Calculated properties

At the DFT-PBEsol level, trigonal Y₂Pt₄GaPb intermetallic (space group P3̄m1) shows a volume per atom of 19.5 A^3/atom. According to r²SCAN+U+rVV10, trigonal Ni₄TiGeRe₄Te₂O₂₈ (space group P312) has a calculated band gap of 2.80 eV. At the RPA, on RPBE's structures level, the (110) surface of B2 NiGa (space group Pm-3m) (sites: 2) shows a RPA adsorption energy of CO of -0.61 eV. At the DFT-r2SCAN level, orthorhombic Ca₂NiSi₃ (calcium nickel silicide) (space group Pmmn) shows a shear modulus of 49 GPa and a Young's modulus (Y) of 122 GPa. At the the study of adsorption in HSE06+D4 (starting from r²SCAN's structures) level, the (001) surface of Li2BiSbO6 (space group C2) (slab: large) shows an adsorption energy E_ads of OH calculated using HSE06 with the D4 dispersion correction of 2.45 eV. According to DFT-r2SCAN, the (211) surface plane of orthorhombic HfW₂N₄ (hafnium tungsten nitride) (space group Pnnm) has an E_surf of 2.38 J m⁻². According to DFT-r2SCAN, the (011̄2) surface plane of trigonal CaPbMgTe₃ (calcium lead magnesium telluride) (space group P3m1) has an E_surf of 0.27 J m⁻². At the DFT-r2SCAN level, trigonal Li₄CaSi₂S₂ (space group P3̄m1) shows a volume per atom of 17.9 A^3/atom.